DFT results

overall reaction MoF6(g) + 14/3 SiH3Cl(g) -> MoSi2(s) + 7/6 SiCl4(g) + 3/2 SiF4(g) + 7 H2(g) | ωB97M-V with measured sublimation enthalpies and rev-vdW-DF2's formation energy of the solid (remark: this method missed its lab check) | reaction enthalpy at 298 K -10.58 eV
intermediate II of the aqueous-phase cleavage of Si–N in SiF3–N(SiH3)2 (silicon nitride cluster) by the F⁻ anion, 1 further explicit water, etchant at 1 mol/L, associative path; at this point: adduct | ωB97M-V/SMD//B3LYP-D4 | Si-N Wiberg bond order (bond to the leaving group) 0.63 | intrinsic atomic orbital charge on the central Si 1.95 e | intrinsic atomic orbital charge on the leaving N -1.33 e | Si-O Wiberg bond order (new bond) 0.28
diamond cubic silicon in Fd-3m, no. 227, substitutional Sn neighboring substitutional Te, charge +1, spin 1/2, about C3v symmetry, nucleus: Si with 3 Si at 2.33 to 2.34 Å and 1 Te at 2.63 Å, with the most spin, mean of 3 alike | HSE06 (remark: probably depends on the cell's size; the isotropic part lacks core polarization) | principal ²⁹Si hyperfine value (smallest in size) -2.07 MHz | principal ²⁹Si hyperfine value (middle in size) -2.20 MHz | principal ²⁹Si hyperfine value (largest in size) -32.9 MHz
β-gallium oxide in C2/m, no. 12, substitutional N impurity at the O site neighboring the Li interstitial, charge +1, spin 1/2, on the O site with 3 Ga at a mean 1.87 Å, about C1 symmetry, nucleus: Ga with 4 O at 1.82 to 1.88 Å, 3.41 Å from the atom with the most spin | DD-PBE0 on HSE06 geometries | quadrupole coupling eQVzz/h of ⁶⁹Ga 17.8 MHz | net spin on the atom (in its Voronoi cell) -0.001 electrons
second intermediate in the aqueous cleavage of the Si-Si bond of SiH2(OH)-Si(SiH3)2GeH3 (a cluster model of SiGe) by HF2⁻, 3 further explicit waters, etchant at 1 mol/L, associative path; at this point: with the bond broken and a new group on the center | B3LYP-D4/C-PCM | Si-Si distance (bond to the leaving group) 4.776 Å | Si-F distance (new bond) 1.631 Å | angle between the new bond and the bond to the leaving group 144 degrees
amorphous oxide with a metal composition of In:Ga:Zn = 4:1:1, Zn atom (neighbours O at 1.97, 2.09, 2.12 and 2.21 Å; H at 1.64 Å; nearest metal In at 2.79 Å; 1.64 Å from the defect) at interstitial H (charge -1; as H on metal; nearest metals Zn at 1.6 Å, In at 1.9 Å, Ga at 2.8 Å, In at 2.9 Å and Ga at 3.0 Å) | LAK on r2SCAN geometries (remark: such values missed their lab check; a learned potential made the glass; usually not the lowest form at this charge; includes a lasting rearrangement of the glass) | quadrupole coupling C_Q of ⁶⁷Zn 30.1 MHz | field-gradient asymmetry η 0.84
Ga-Zn-O in the amorphous phase (Ga:Zn at. ratio 1:5), O atom (bonded to 4 Zn; 3.88 Å from the defect) at interstitial H (charge +1; as a hydroxyl; nearest metals Zn at 2.4 Å, Zn at 2.6 Å, Zn at 3.1 Å, Ga at 3.1 Å and Zn at 3.1 Å) | LAK on r2SCAN geometries (remark: such values missed their lab check; a learned potential made the glass) | quadrupole coupling C_Q of ¹⁷O 3.36 MHz
cubic yttrium oxide in Ia-3, no. 206, substitutional Sn impurity at the Y site, charge -2, spin 1/2, on the Y site with 6 O at a mean 2.28 Å, about C3 symmetry, nucleus: Sn with 3 O at 2.39 to 2.40 Å, part of the defect and with the most spin | HSE06 (remark: this charge is never the stable one; the isotropic part lacks core polarization) | isotropic ¹¹⁹Sn hyperfine coupling a 755 MHz | axial ¹¹⁹Sn hyperfine coupling b (A∥ = a + 2b) -431 MHz
TiN(111), with a full layer of O in the places of the next N, and H on one O in three, Ta atom (bonded to H and 5 Cl) of intact adsorbed TaCl5, coverage 1.08 per nm² | RPBE ΔSCF on r2SCAN+rVV10 geometries (remark: not checked against measurements; an idealized termination; a bond of the surface opens; less sure for a transition metal in a compound) | core-level Ta 4f7/2 binding-energy shift (relative to Ta bonded to 5 Cl in gaseous TaCl5, after adding the adsorbate-free surface's work function) -4.94 eV
ordered Hf0.5Zr0.5O2 in Pc, no. 7, N interstitial, net spin 1 μB at charge +2 and 0 μB at charge +1, in a metastable form at charge +1 | HSE06 (remark: the host also self-traps holes; such barriers missed their lab check, and real ones can be far lower) | Marcus capture barrier (hole capture at charge +1) 0.00 eV
chlorine-terminated Ge(001)-2×1 surface, reaction H(g) + Cl* → HCl(g) (abstraction by a radical) at a surface Sn atom next to Ge, 2.56 nm² cell | r2SCAN+rVV10 (remark: this method missed its lab check on barriers) | activation barrier (from the adsorbed state) 0.05 eV | transition-state energy (relative to the separated reactants) -0.02 eV | reverse barrier (from an intermediate) 1.40 eV | overall barrier (largest rise from any state to a later one, desorption included) 0.29 eV
cristobalite-like germanium diselenide in I-42d, no. 122, K interstitial | r2SCAN+rVV10 (remark: this charge state isn't settled) | Bader charge of the K atom (defect charge -1) 0.78 e | Bader charge of the K atom (defect charge -3) 0.77 e